Li2AlGaSSe3 in P1 / DFT-PBEsol / heat of formation: -1.0 eV atom⁻¹
α-Bi2O3 in P21/c, +1% uniaxial strain along [100] / DFT-HSE06 / computed minimum direct band gap: 3.549 eV [expt.: unstrained Bi2O3 (β, tetragonal, P-421c): band gap 2.58 eV]